r2SCAN meta-GGA run on Ti₄Mn₃Cu in P4/mmm finished: mean Bader basin volume (Ti) = 10.5 Å³, mean Bader basin volume (Mn) = 17.0 Å³, mean Bader basin volume (Cu) = 17.3 Å³
r²SCAN+rVV10 run on CsK₅I₆ in C2/m finished: electron effective mass = 0.35 electron masses
r2SCAN meta-GGA run on YZrSi in P4/nmm finished: interband ε2 (0.5 eV) = 35, interband ε2 (0.75 eV) = 32, interband ε2 (1 eV) = 22, interband ε2 (1.25 eV) = 18, interband ε2 (1.5 eV) = 14, interband ε2 (2 eV) = 17
r2SCAN meta-GGA run on La2IrAu3Ge4 in P4mm finished: nearest neighbours (Ir–Ge) = 2.42 Å, nearest neighbours (Au–Ge) = 2.50 Å, nearest neighbours (La–Ge) = 3.32 Å, nearest neighbours (La–Au) = 3.38 Å
r2SCAN meta-GGA run on Ba₂Pd₆ZnBi in C2/m finished: permittivity at 633 nm (ε1) = 2.3, permittivity at 633 nm (ε2) = 21
r2SCAN meta-GGA run on Zr₂MnRu in Fm3̄m finished: mean spins with what they induce (Mn) = 2.27 μB
HSE06 hybrid DFT run on Ba₂CuSbO₆ in I4/mmm finished: calculated least direct gap = 1.67 eV, calculated band gap with spin-orbit coupling = 0.94 eV, calculated least direct gap with spin-orbit coupling = 1.68 eV
HSE06 hybrid DFT run on CuFe3(PO4)4 in Pm finished: sizes of the largest moments within atomic spheres (Fe) = 4.01 μB, sizes of the largest moments within atomic spheres (Cu) = 1.09 μB, sizes of the largest moments within atomic spheres (O) = 0.11 μB